DFT results

Q: What does DFT (PBEsol) give for ScAu2Sb (I4/mmm)?
A: The Debye temperature Θ_D from the average sound velocity is 176.4 K.